monoclinic As₂Se₃ [P2₁/c], substitutional Pb impurity at the As site, on the 4e site with 3 Se neighbours at a mean 2.43 Å / DD-RSH-CAM / nearest-neighbour Pb–Se distance, charge state +1: 2.80 Å / distance of the Pb atom from the lattice site, charge +1: 0.70 Å / nearest-neighbour Pb–Se distance, charge state -1: 2.76 Å / distance of the Pb atom from the lattice site, charge -1: 0.41 Å